Calculations on Au3AsSe4 in P-43m with MACE-MPA-0 (machine-learned potential) yield a polycrystalline P-wave velocity of 2.716 km s⁻¹, a v<sub>t</sub> (polycrystal) of 0.574 km s⁻¹ and a θ<sub>D</sub> from elastic constants of 65.31 K. Calculations on NbRh4Al in F-43m with PET-OMat-S (machine-learned potential) yield a polycrystalline P-wave velocity of 5.706 km s⁻¹, a v<sub>t</sub> (polycrystal) of 2.747 km s⁻¹ and a θ<sub>D</sub> from elastic constants of 368.4 K. Calculations on Co<sub>3</sub>RhAl<sub>4</sub> in Im-3m, cubic with MACE-MPA-0 (machine-learned potential) yield a polycrystalline P-wave velocity of 7.183 km s⁻¹, a v<sub>t</sub> (polycrystal) of 4.091 km s⁻¹ and a θ<sub>D</sub> from elastic constants of 589.0 K. Calculations on SrMnPb in P4/nmm with GGA-PBEsol (remark: not the ground state) yield a polycrystalline P-wave velocity of 3.094 km s⁻¹, a v<sub>t</sub> (polycrystal) of 1.767 km s⁻¹ and a θ<sub>D</sub> from elastic constants of 192.9 K. With GGA-PBEsol, we obtain for MnFeCoPt in I-4m2, tetragonal (remark: not the ground state) a polycrystalline P-wave velocity of 5.702 km s⁻¹, a v<sub>t</sub> (polycrystal) of 3.221 km s⁻¹ and a θ<sub>D</sub> from elastic constants of 470.4 K. With SevenNet-0+D3(BJ) (machine-learned potential), we obtain for Ca<sub>2</sub>AlTaO<sub>6</sub> in Fm-3m, cubic a polycrystalline P-wave velocity of 7.532 km s⁻¹, a v<sub>t</sub> (polycrystal) of 4.233 km s⁻¹ and a θ<sub>D</sub> from elastic constants of 623.6 K. Calculations on Ti<sub>2</sub>MoPt in P4/mmm, tetragonal with r²SCAN yield a polycrystalline P-wave velocity of 5.081 km s⁻¹, a v<sub>t</sub> (polycrystal) of 2.251 km s⁻¹ and a θ<sub>D</sub> from elastic constants of 302.8 K. With MACE-MPA-0 (machine-learned potential), we obtain for Co<sub>4</sub>CuIn in F-43m, cubic a polycrystalline P-wave velocity of 4.977 km s⁻¹, a v<sub>t</sub> (polycrystal) of 2.371 km s⁻¹ and a θ<sub>D</sub> from elastic constants of 337.9 K. With GGA-PBEsol, we obtain for CaPbGe<sub>2</sub>O<sub>6</sub> in Fm-3m, cubic a polycrystalline P-wave velocity of 6.819 km s⁻¹, a v<sub>t</sub> (polycrystal) of 4.009 km s⁻¹ and a θ<sub>D</sub> from elastic constants of 596.2 K. With HSE, we obtain for TaMo<sub>15</sub> in Pm-3m, cubic a polycrystalline P-wave velocity of 6.610 km s⁻¹, a v<sub>t</sub> (polycrystal) of 3.600 km s⁻¹ and a θ<sub>D</sub> from elastic constants of 479.2 K. Calculations on Cr3Co in Pm-3n with LDA (remark: doubtful) yield a polycrystalline P-wave velocity of 7.547 km s⁻¹, a v<sub>t</sub> (polycrystal) of 4.011 km s⁻¹ and a θ<sub>D</sub> from elastic constants of 607.8 K. Calculations on In<sub>2</sub>AlP<sub>2</sub>As in Cm, monoclinic with r²SCAN yield a polycrystalline P-wave velocity of 5.231 km s⁻¹, a v<sub>t</sub> (polycrystal) of 2.907 km s⁻¹ and a θ<sub>D</sub> from elastic constants of 331.2 K. Calculations on FeRhAl2 in P4/mmm with r²SCAN yield a polycrystalline P-wave velocity of 6.898 km s⁻¹, a v<sub>t</sub> (polycrystal) of 3.846 km s⁻¹ and a θ<sub>D</sub> from elastic constants of 551.8 K. Calculations on Mn<sub>3</sub>VRh<sub>4</sub> in Im-3m, cubic with GGA-PBEsol yield a polycrystalline P-wave velocity of 5.795 km s⁻¹, a v<sub>t</sub> (polycrystal) of 2.989 km s⁻¹ and a θ<sub>D</sub> from elastic constants of 419.6 K. With PET-OMat-S (machine-learned potential), we obtain for PuMg<sub>2</sub> in Fd-3m, cubic a polycrystalline P-wave velocity of 3.197 km s⁻¹, a v<sub>t</sub> (polycrystal) of 1.833 km s⁻¹ and a θ<sub>D</sub> from elastic constants of 206.2 K. With GGA-PBEsol, we obtain for MgAl<sub>2</sub>Se<sub>4</sub> in Ima2, orthorhombic (C2 site ordering) a polycrystalline P-wave velocity of 4.253 km s⁻¹, a v<sub>t</sub> (polycrystal) of 2.303 km s⁻¹ and a θ<sub>D</sub> from elastic constants of 263.0 K. Calculations on Ga4Al3P4As3 in Imm2 with r²SCAN yield a polycrystalline P-wave velocity of 6.188 km s⁻¹, a v<sub>t</sub> (polycrystal) of 3.605 km s⁻¹ and a θ<sub>D</sub> from elastic constants of 428.8 K. Calculations on Rb<sub>2</sub>SeBr<sub>6</sub> in Fm-3m, cubic (fixed Rb<sub>2</sub>SeCl<sub>6</sub> cell) with PET-MAD-S 1.6 (machine-learned potential) yield a polycrystalline P-wave velocity of 3.450 km s⁻¹, a v<sub>t</sub> (polycrystal) of 1.788 km s⁻¹ and a θ<sub>D</sub> from elastic constants of 195.2 K. With MACE-MPA-0 (machine-learned potential), we obtain for Mn<sub>4</sub>FeRu<sub>3</sub>Ni<sub>4</sub>Al<sub>4</sub> in P-43m, cubic a polycrystalline P-wave velocity of 6.063 km s⁻¹, a v<sub>t</sub> (polycrystal) of 3.129 km s⁻¹ and a θ<sub>D</sub> from elastic constants of 447.0 K. Calculations on Mn2IrIn in F-43m with SevenNet-l3i5 (machine-learned potential) yield a polycrystalline P-wave velocity of 4.024 km s⁻¹, a v<sub>t</sub> (polycrystal) of 1.831 km s⁻¹ and a θ<sub>D</sub> from elastic constants of 248.0 K. Calculations on NbRu<sub>7</sub> in Fm-3m, cubic with PET-OMat-S (machine-learned potential) yield a polycrystalline P-wave velocity of 6.231 km s⁻¹, a v<sub>t</sub> (polycrystal) of 3.369 km s⁻¹ and a θ<sub>D</sub> from elastic constants of 460.9 K. Calculations on Ba<sub>2</sub>ZrTaO<sub>6</sub> in Fm-3m, cubic with SevenNet-l3i5 (machine-learned potential) yield a polycrystalline P-wave velocity of 5.908 km s⁻¹, a v<sub>t</sub> (polycrystal) of 3.167 km s⁻¹ and a θ<sub>D</sub> from elastic constants of 429.3 K. Calculations on MnHfSb2 in P-3m1 with r²SCAN yield a polycrystalline P-wave velocity of 3.810 km s⁻¹, a v<sub>t</sub> (polycrystal) of 2.224 km s⁻¹ and a θ<sub>D</sub> from elastic constants of 256.6 K. Calculations on Cs2InCrCl6 in Fm-3m with PET-OMat-S (machine-learned potential) (remark: not the ground state) yield a polycrystalline P-wave velocity of 3.016 km s⁻¹, a v<sub>t</sub> (polycrystal) of 1.598 km s⁻¹ and a θ<sub>D</sub> from elastic constants of 168.2 K.